{"compound": "HfTiMn2Cu8Ga4", "space_group": "I4/mmm", "method": "OFR2", "N(E) within ~0.4 eV of E_F [states/eV per atom]": 0.346, "near-E_F spin polarization [%]": 9.71, "largest on-site spin moment [Bohr magnetons]": 3.748}
{"compound": "Ca4FeNi2C5", "space_group": "C2/m", "system": "-1.5% biaxial strain in the (001) plane", "method": "PBEsol", "remark": "not the ground state", "N(E) within ~0.4 eV of E_F [states/eV per atom]": 0.460, "near-E_F spin polarization [%]": -45.53, "largest on-site spin moment [Bohr magnetons]": 1.358, "total energy per atom referenced to zero strain [meV/atom]": 2.386, "average of the two in-plane principal stresses (tension taken as positive) [GPa]": -1.695}
{"compound": "Au9In4", "space_group": "No. 215", "system": "+3% (001) biaxial strain", "method": "BEEF-vdW", "N(E) within ~0.4 eV of E_F [states/eV per atom]": 0.314, "total energy per atom referenced to zero strain [meV/atom]": 9.324, "average of the two in-plane principal stresses (tension taken as positive) [GPa]": 1.978}
{"compound": "AsCu3S4", "space_group": "No. 7", "method": "r2SCAN+D4", "N(E) within ~0.4 eV of E_F [states/eV per atom]": 0.593}
{"compound": "Co5Nb4Ni3", "space_group": "No. 6", "method": "LDA", "N(E) within ~0.4 eV of E_F [states/eV per atom]": 1.447}
{"compound": "In5O8Sr", "space_group": "No. 216", "method": "WC", "N(E) within ~0.4 eV of E_F [states/eV per atom]": 0.090}
{"compound": "MnFeGe2", "space_group": "P4/mmm", "system": "P4/mmm order with 67% unlike pairs", "method": "PBEsol", "N(E) within ~0.4 eV of E_F [states/eV per atom]": 0.821, "near-E_F spin polarization [%]": -29.21, "largest on-site spin moment [Bohr magnetons]": 0.815}
{"compound": "IrO4W", "space_group": "No. 109", "method": "TPSS", "N(E) within ~0.4 eV of E_F [states/eV per atom]": 0.472}